Compound, Space group, System, Theory, Result, measured
CrSiTe3, -, "2D slab, +1% biaxial strain in its plane", DFT-PBE, "largest spin moment on one atom 3.082 μB; energy relative to the unstrained cell 1.804 meV/atom; mean in-plane stress, positive in tension 0.727 N/m", -
GeNi2O4, I-42m, -, DFT-PBE, largest spin moment on one atom 1.509 μB, "GeNi2O4 (cubic, Fd-3m): ordered moment = 2.2 μB (for Ni, 4.2 K)"
CuVTiO4, C2/m, -, PBE+U, largest spin moment on one atom 1.880 μB, -
Na2Mn3InO8, R-3m, -, DFT-r2SCAN, largest spin moment on one atom 3.340 μB, -